Relaxed structures from a DFT study of Zn on Si's site at the 30° Shockley partial in Si (Fd-3m)

They can include metastable forms and reference structures, such as a clean host or a free molecule. Learned potentials proposed many of the starting structures, and made any amorphous part.

The defect in the dipole's cell (Si575Zn, charge -2), relaxed in r2SCAN:
576
Lattice="20.5541 -18.8822 0.9265 19.5229 18.8822 -0.7957 0 0 15.3992" pbc="T T T"
Si 11.991 9.034 -0.322
Si 27.568 9.822 -0.262
Si 16.5 5.888 -0.153
Si 25.387 6.667 -0.171
Si 25.363 9.016 -0.183
Si 14.231 9.82 -0.207
Si 14.247 12.187 -0.189
Si 16.552 3.532 -0.086
Si 23.232 3.527 -0.068
Si 23.175 5.88 -0.124
Si 18.725 6.669 -0.124
Si 18.704 9.027 -0.141
Si 20.929 9.807 -0.135
Si 20.934 12.165 -0.108
Si 23.155 12.949 -0.132
Si 16.49 12.967 -0.121
Si 23.189 15.306 -0.067
Si 21.023 2.74 -0.046
Si 16.538 15.33 -0.048
Si 18.786 16.112 -0.021
Si 12.38 -0.412 0.14
Si 18.916 -0.399 0.082
Si 14.552 0.389 0.068
Si 21.121 0.385 0.063
Si 12.422 -2.779 0.266
Si 25.765 -2.747 0.254
Si 28.078 -6.679 0.399
Si 10.287 -6.036 0.436
Si 10.283 -3.728 0.436
Si 30.33 -3.479 0.432
Si 30.301 -5.85 0.494
Si 8.047 -6.728 0.556
Si 5.874 -2.774 0.671
Si 32.56 -2.715 0.752
Si 5.951 -0.392 0.848
Si 3.786 0.408 0.94
Si 39.533 -0.401 1.067
Si 37.337 0.392 1.116
Zn 32.794 -0.409 1.246
Si 4.062 2.763 1.162
Si 6.33 3.53 1.242
Si 6.376 5.894 1.318
Si 33.119 3.58 1.432
Si 33.131 5.919 1.48
Si 8.626 6.649 1.517
Si 28.706 6.712 1.616
Si 28.688 9.05 1.634
Si 10.875 9.851 1.575
Si 9.186 -0.624 1.717
Si 10.95 2.695 1.679
Si 30.908 2.831 1.681
Si 13.136 5.881 1.678
Si 26.51 5.89 1.741
Si 15.354 9.033 1.731
Si 13.174 3.518 1.76
Si 26.559 3.536 1.795
Si 19.843 5.881 1.81
Si 15.367 6.671 1.755
Si 22.062 6.663 1.801
Si 22.037 9.016 1.786
Si 17.586 9.815 1.78
Si 24.254 9.798 1.751
Si 24.252 12.147 1.774
Si 17.598 12.176 1.804
Si 19.83 12.957 1.825
Si 24.484 0.386 1.945
Si 17.682 2.743 1.862
Si 24.358 2.741 1.856
Si 19.9 3.526 1.868
Si 19.878 15.315 1.894
Si 22.106 16.107 1.881
Si 15.598 -0.401 2.041
Si 22.278 -0.4 1.978
Si 28.829 -0.36 1.978
Si 11.246 0.368 2.036
Si 17.804 0.39 2.004
Si 17.953 -16.119 2.094
Si 20.179 -15.323 2.078
Si 20.237 -12.965 2.15
Si 20.181 -3.536 2.112
Si 15.726 -2.755 2.128
Si 22.398 -2.754 2.118
Si 15.816 -12.166 2.204
Si 22.466 -12.181 2.167
Si 15.82 -9.816 2.23
Si 22.486 -9.82 2.196
Si 18.035 -9.029 2.192
Si 24.717 -9.041 2.242
Si 18.015 -6.676 2.179
Si 24.71 -6.678 2.222
Si 13.57 -5.907 2.243
Si 20.233 -5.891 2.169
Si 13.527 -3.554 2.192
Si 26.913 -3.524 2.218
Si 26.939 -5.888 2.296
Si 9.168 -2.884 2.327
Si 29.134 -2.695 2.283
Si 30.905 0.573 2.305
Si 29.201 -9.85 2.4
Si 11.388 -9.068 2.35
Si 11.374 -6.73 2.372
Si 31.45 -6.649 2.452
Si 6.941 -5.957 2.5
Si 6.959 -3.618 2.545
Si 33.697 -5.878 2.655
Si 33.702 -3.51 2.669
Si 7.256 0.365 2.696
Si 35.975 -2.745 2.8
Si 2.713 -0.406 2.857
Si 0.522 0.397 2.909
Si 36.247 -0.388 3.044
Si 34.08 0.416 3.094
Si 7.477 2.706 3.15
Si 34.204 2.766 3.328
Si 32.029 6.71 3.422
Si 9.748 3.434 3.535
Si 29.804 3.718 3.549
Si 9.754 5.825 3.475
Si 11.992 9.034 3.526
Si 29.786 6.024 3.557
Si 11.988 6.653 3.575
Si 14.232 9.816 3.647
Si 27.583 9.808 3.587
Si 14.319 2.736 3.727
Si 27.666 2.761 3.721
Si 16.495 5.884 3.697
Si 23.185 5.88 3.724
Si 18.721 6.667 3.726
Si 25.396 6.67 3.673
Si 18.704 9.025 3.706
Si 25.369 9.021 3.665
Si 20.929 9.808 3.713
Si 14.248 12.184 3.659
Si 20.941 12.167 3.738
Si 16.487 12.966 3.731
Si 23.165 12.95 3.715
Si 21.03 2.741 3.802
Si 16.545 3.526 3.766
Si 23.24 3.525 3.778
Si 16.527 15.33 3.791
Si 23.212 15.309 3.777
Si 18.775 16.109 3.832
Si 18.959 -0.397 3.92
Si 25.51 -0.399 3.931
Si 14.44 0.386 3.948
Si 21.163 0.387 3.901
Si 27.677 0.392 3.857
Si 21.271 -16.117 3.994
Si 16.878 -15.308 4.047
Si 23.513 -15.323 4.02
Si 19.058 -2.751 4.027
Si 12.228 -0.429 4.046
Si 16.919 -12.957 4.111
Si 23.575 -12.963 4.094
Si 19.136 -12.17 4.084
Si 19.146 -9.815 4.114
Si 21.368 -9.033 4.118
Si 21.351 -6.677 4.103
Si 16.902 -5.893 4.105
Si 23.575 -5.898 4.131
Si 16.85 -3.541 4.052
Si 23.528 -3.542 4.066
Si 12.415 -2.776 4.123
Si 25.746 -2.747 4.103
Si 25.817 -12.186 4.16
Si 12.508 -9.841 4.245
Si 25.845 -9.818 4.181
Si 14.712 -9.032 4.164
Si 14.692 -6.683 4.156
Si 28.097 -6.654 4.246
Si 28.085 -9.034 4.296
Si 10.244 -5.916 4.293
Si 30.334 -5.825 4.339
Si 10.224 -3.555 4.299
Si 30.35 -3.434 4.271
Si 8.045 -6.728 4.407
Si 5.916 -2.793 4.512
Si 32.632 -2.699 4.618
Si 6.132 -0.43 4.635
Si 3.925 0.39 4.742
Si 30.918 0.623 4.73
Si 32.991 -0.368 5.009
Si 39.496 -0.407 4.959
Si 37.304 0.391 5.008
Si 4.082 2.755 5
Si 6.345 3.52 5.075
Si 6.386 5.889 5.158
Si 33.134 3.624 5.26
Si 33.135 5.955 5.332
Si 30.933 2.871 5.389
Si 8.632 6.649 5.361
Si 10.876 9.85 5.423
Si 10.924 2.68 5.544
Si 13.128 5.87 5.53
Si 28.696 6.725 5.515
Si 28.685 9.059 5.511
Si 13.16 3.502 5.614
Si 26.549 3.542 5.641
Si 26.501 5.896 5.599
Si 15.363 6.66 5.607
Si 22.064 6.662 5.647
Si 15.354 9.022 5.579
Si 22.037 9.015 5.634
Si 17.587 9.81 5.627
Si 24.253 9.795 5.6
Si 24.248 12.144 5.628
Si 17.605 12.171 5.648
Si 28.98 -0.349 5.708
Si 17.687 2.743 5.707
Si 24.349 2.744 5.714
Si 19.903 3.526 5.715
Si 19.846 5.881 5.656
Si 19.837 12.954 5.671
Si 19.888 15.313 5.734
Si 22.119 16.107 5.721
Si 15.633 -0.401 5.846
Si 17.83 0.391 5.824
Si 24.432 0.389 5.846
Si 20.178 -15.321 5.935
Si 22.239 -0.402 5.864
Si 17.952 -16.121 5.952
Si 20.234 -12.963 6.002
Si 22.463 -12.175 6.019
Si 22.487 -9.815 6.046
Si 18.037 -9.026 6.044
Si 18.013 -6.674 6.034
Si 20.23 -5.892 6.022
Si 13.534 -3.557 6.04
Si 20.176 -3.537 5.966
Si 15.731 -2.755 5.969
Si 22.392 -2.755 5.971
Si 11.092 0.348 5.987
Si 15.824 -12.155 6.05
Si 15.822 -9.808 6.081
Si 24.72 -9.033 6.094
Si 24.717 -6.669 6.07
Si 13.575 -5.91 6.085
Si 26.951 -5.876 6.142
Si 26.921 -3.507 6.061
Si 29.156 -2.685 6.125
Si 29.203 -9.849 6.247
Si 11.387 -9.07 6.175
Si 11.378 -6.734 6.173
Si 31.445 -6.648 6.305
Si 9.143 -2.874 6.306
Si 6.935 -5.961 6.355
Si 6.942 -3.623 6.424
Si 33.691 -5.885 6.502
Si 33.721 -3.513 6.565
Si 7.095 0.394 6.649
Si 35.987 -2.758 6.661
Si 2.785 -0.406 6.656
Si 0.594 0.395 6.717
Si 36.146 -0.392 6.919
Si 9.144 -0.622 6.96
Si 33.93 0.419 7.027
Si 7.449 2.724 7.019
Si 34.155 2.78 7.166
Si 9.747 5.832 7.328
Si 32.028 6.721 7.277
Si 9.733 3.443 7.39
Si 29.856 3.55 7.39
Si 29.828 5.909 7.397
Si 11.985 6.653 7.425
Si 11.993 9.033 7.375
Si 27.566 9.826 7.44
Si 16.503 5.882 7.545
Si 25.384 6.668 7.528
Si 25.362 9.018 7.517
Si 14.233 9.815 7.488
Si 14.254 12.184 7.503
Si 27.847 0.417 7.646
Si 14.333 2.735 7.572
Si 27.665 2.765 7.563
Si 16.554 3.528 7.614
Si 23.23 3.528 7.631
Si 23.173 5.881 7.577
Si 18.726 6.668 7.574
Si 18.705 9.026 7.556
Si 20.93 9.806 7.563
Si 20.937 12.163 7.59
Si 23.157 12.948 7.567
Si 16.498 12.958 7.575
Si 16.552 15.318 7.644
Si 23.191 15.305 7.631
Si 25.634 -0.394 7.74
Si 21.021 2.74 7.655
Si 18.798 16.107 7.676
Si 21.29 -16.117 7.837
Si 12.381 -0.412 7.84
Si 18.912 -0.399 7.785
Si 14.553 0.388 7.767
Si 21.114 0.385 7.768
Si 16.859 -15.322 7.898
Si 23.529 -15.324 7.861
Si 23.581 -12.964 7.938
Si 19.128 -12.176 7.936
Si 16.84 -3.538 7.905
Si 23.534 -3.535 7.913
Si 19.048 -2.752 7.879
Si 16.906 -12.964 7.962
Si 25.824 -12.192 8.004
Si 19.145 -9.819 7.964
Si 25.847 -9.823 8.028
Si 14.706 -9.034 8.016
Si 21.369 -9.033 7.968
Si 14.681 -6.684 8.009
Si 21.356 -6.675 7.952
Si 16.892 -5.892 7.957
Si 23.582 -5.893 7.979
Si 12.422 -2.78 7.965
Si 25.76 -2.745 7.95
Si 12.491 -9.817 8.099
Si 28.085 -9.037 8.145
Si 28.091 -6.656 8.098
Si 10.287 -6.036 8.136
Si 10.284 -3.728 8.136
Si 30.329 -3.437 8.133
Si 30.326 -5.829 8.195
Si 8.046 -6.725 8.258
Si 5.876 -2.775 8.37
Si 32.603 -2.714 8.505
Si 5.959 -0.394 8.547
Si 3.798 0.408 8.637
Si 39.554 -0.407 8.759
Si 37.361 0.393 8.805
Si 4.066 2.764 8.861
Si 6.333 3.53 8.941
Si 32.825 -0.373 8.964
Si 6.378 5.895 9.017
Si 33.12 3.605 9.137
Si 33.131 5.944 9.182
Si 8.627 6.65 9.215
Si 28.702 6.717 9.319
Si 28.686 9.055 9.337
Si 10.876 9.845 9.273
Si 9.188 -0.625 9.416
Si 10.951 2.693 9.378
Si 30.91 2.872 9.36
Si 13.137 5.879 9.376
Si 26.506 5.894 9.442
Si 15.358 9.025 9.424
Si 13.175 3.516 9.459
Si 26.554 3.54 9.495
Si 19.842 5.882 9.51
Si 15.369 6.665 9.451
Si 22.061 6.664 9.502
Si 22.036 9.017 9.487
Si 17.588 9.811 9.478
Si 24.253 9.798 9.451
Si 24.252 12.148 9.475
Si 17.602 12.171 9.504
Si 19.834 12.953 9.523
Si 24.481 0.388 9.649
Si 17.682 2.742 9.563
Si 24.354 2.743 9.557
Si 19.899 3.526 9.569
Si 19.882 15.311 9.595
Si 22.11 16.105 9.58
Si 15.596 -0.4 9.743
Si 22.275 -0.4 9.682
Si 28.836 -0.374 9.653
Si 11.248 0.367 9.736
Si 17.801 0.39 9.707
Si 17.962 -16.119 9.794
Si 20.188 -15.323 9.776
Si 20.238 -12.965 9.849
Si 20.179 -3.536 9.812
Si 15.725 -2.754 9.828
Si 22.396 -2.754 9.818
Si 15.82 -12.161 9.905
Si 22.468 -12.18 9.866
Si 15.82 -9.812 9.93
Si 22.487 -9.82 9.895
Si 18.036 -9.028 9.892
Si 24.719 -9.039 9.942
Si 18.015 -6.675 9.879
Si 24.711 -6.677 9.92
Si 13.569 -5.906 9.943
Si 20.232 -5.891 9.869
Si 13.527 -3.553 9.892
Si 26.907 -3.523 9.916
Si 26.942 -5.887 9.997
Si 9.169 -2.885 10.027
Si 29.133 -2.704 9.998
Si 30.903 0.61 9.971
Si 29.202 -9.849 10.098
Si 11.386 -9.063 10.052
Si 11.373 -6.726 10.073
Si 31.45 -6.654 10.155
Si 6.941 -5.956 10.202
Si 6.96 -3.618 10.246
Si 33.702 -5.901 10.348
Si 33.739 -3.535 10.42
Si 7.259 0.364 10.398
Si 36.01 -2.77 10.506
Si 2.725 -0.408 10.551
Si 0.538 0.396 10.6
Si 36.294 -0.414 10.726
Si 34.124 0.376 10.804
Si 7.478 2.705 10.85
Si 34.198 2.756 11.012
Si 32.03 6.715 11.129
Si 9.748 3.433 11.234
Si 9.753 5.824 11.174
Si 11.992 9.029 11.226
Si 29.804 3.708 11.26
Si 29.79 6.018 11.252
Si 11.988 6.649 11.273
Si 14.234 9.804 11.336
Si 27.582 9.809 11.29
Si 14.318 2.736 11.427
Si 27.661 2.766 11.422
Si 16.494 5.885 11.397
Si 23.184 5.881 11.425
Si 18.721 6.667 11.426
Si 25.395 6.672 11.376
Si 18.703 9.025 11.408
Si 25.368 9.022 11.366
Si 20.928 9.809 11.414
Si 14.253 12.167 11.356
Si 20.94 12.167 11.44
Si 16.49 12.957 11.431
Si 23.164 12.951 11.415
Si 21.03 2.742 11.502
Si 16.545 3.527 11.466
Si 23.239 3.526 11.48
Si 16.535 15.318 11.514
Si 23.211 15.309 11.478
Si 18.78 16.105 11.532
Si 18.958 -0.397 11.621
Si 25.535 -0.398 11.621
Si 14.438 0.386 11.649
Si 21.162 0.388 11.603
Si 27.713 0.398 11.559
Si 21.276 -16.117 11.694
Si 16.882 -15.322 11.746
Si 23.517 -15.323 11.719
Si 19.058 -2.751 11.728
Si 12.226 -0.429 11.747
Si 16.915 -12.964 11.812
Si 23.575 -12.963 11.794
Si 19.134 -12.176 11.784
Si 19.144 -9.818 11.813
Si 21.367 -9.035 11.817
Si 21.35 -6.678 11.802
Si 16.902 -5.893 11.805
Si 23.575 -5.898 11.83
Si 16.849 -3.54 11.753
Si 23.527 -3.541 11.764
Si 12.415 -2.775 11.823
Si 25.747 -2.748 11.806
Si 25.817 -12.187 11.859
Si 12.507 -9.837 11.946
Si 25.845 -9.819 11.881
Si 14.712 -9.031 11.865
Si 14.692 -6.682 11.856
Si 28.095 -6.657 11.948
Si 28.084 -9.037 11.996
Si 10.243 -5.915 11.994
Si 30.333 -5.835 12.044
Si 10.224 -3.554 12
Si 30.352 -3.444 11.984
Si 8.044 -6.727 12.109
Si 5.915 -2.792 12.213
Si 32.641 -2.724 12.346
Si 6.131 -0.43 12.336
Si 3.922 0.389 12.443
Si 30.968 0.597 12.427
Si 39.506 -0.408 12.639
Si 33.038 -0.394 12.721
Si 37.32 0.388 12.71
Si 4.081 2.754 12.701
Si 6.344 3.518 12.775
Si 6.384 5.886 12.858
Si 33.145 3.603 12.969
Si 33.138 5.94 13.027
Si 30.944 2.851 13.09
Si 8.629 6.645 13.06
Si 10.873 9.842 13.123
Si 10.923 2.681 13.244
Si 13.126 5.871 13.231
Si 28.703 6.714 13.217
Si 28.688 9.052 13.209
Si 13.159 3.503 13.314
Si 26.551 3.542 13.347
Si 26.504 5.895 13.298
Si 15.361 6.663 13.306
Si 22.063 6.663 13.348
Si 15.353 9.026 13.28
Si 22.036 9.016 13.335
Si 17.586 9.81 13.329
Si 24.252 9.796 13.301
Si 24.247 12.145 13.329
Si 29.009 -0.362 13.41
Si 17.686 2.745 13.408
Si 24.352 2.743 13.414
Si 19.902 3.527 13.415
Si 19.845 5.882 13.357
Si 17.602 12.171 13.355
Si 19.835 12.955 13.372
Si 19.886 15.314 13.441
Si 22.116 16.107 13.422
Si 15.633 -0.401 13.546
Si 17.829 0.392 13.525
Si 24.451 0.389 13.542
Si 20.179 -15.321 13.633
Si 22.253 -0.402 13.558
Si 17.954 -16.123 13.657
Si 20.234 -12.963 13.703
Si 22.463 -12.176 13.718
Si 22.486 -9.816 13.746
Si 18.037 -9.027 13.744
Si 18.014 -6.675 13.733
Si 20.231 -5.892 13.722
Si 13.534 -3.558 13.741
Si 20.178 -3.537 13.665
Si 15.731 -2.755 13.67
Si 22.394 -2.755 13.672
Si 11.089 0.349 13.687
Si 15.824 -12.159 13.751
Si 15.822 -9.811 13.78
Si 24.719 -9.035 13.793
Si 24.715 -6.671 13.769
Si 13.575 -5.91 13.786
Si 26.948 -5.881 13.844
Si 26.921 -3.511 13.76
Si 29.158 -2.701 13.839
Si 29.2 -9.855 13.947
Si 11.388 -9.07 13.876
Si 11.378 -6.734 13.873
Si 31.443 -6.659 14.011
Si 9.142 -2.874 14.006
Si 6.934 -5.96 14.056
Si 6.941 -3.622 14.125
Si 33.695 -5.911 14.191
Si 33.712 -3.56 14.29
Si 35.972 -2.757 14.366
Si 2.773 -0.405 14.356
Si 0.578 0.394 14.42
Si 7.091 0.394 14.35
Si 36.153 -0.387 14.6
Si 9.141 -0.621 14.661
Si 7.447 2.724 14.72
Si 33.961 0.389 14.751
Si 34.174 2.745 14.86
Si 9.746 5.832 15.029
Si 32.033 6.709 14.977
Si 9.732 3.443 15.091
Si 29.87 3.528 15.106
Si 29.837 5.89 15.095
Si 11.984 6.654 15.126
Si 14.332 2.737 15.273
Si 27.672 2.76 15.263
Si 25.652 -0.395 15.438
Si 27.868 0.415 15.353
Si 21.283 -16.119 15.538
Si 16.855 -15.315 15.597
Si 23.523 -15.328 15.56
Si 23.577 -12.97 15.638
Si 19.131 -12.172 15.636
Si 16.841 -3.539 15.604
Si 23.539 -3.533 15.613
Si 19.05 -2.752 15.579
Si 16.912 -12.961 15.663
Si 25.817 -12.2 15.703
Si 19.148 -9.816 15.664
Si 25.839 -9.834 15.728
Si 14.706 -9.037 15.716
Si 21.37 -9.031 15.668
Si 14.682 -6.687 15.708
Si 21.358 -6.674 15.652
Si 16.892 -5.893 15.657
Si 23.583 -5.892 15.679
Si 12.493 -9.826 15.796
Si 28.074 -9.053 15.845
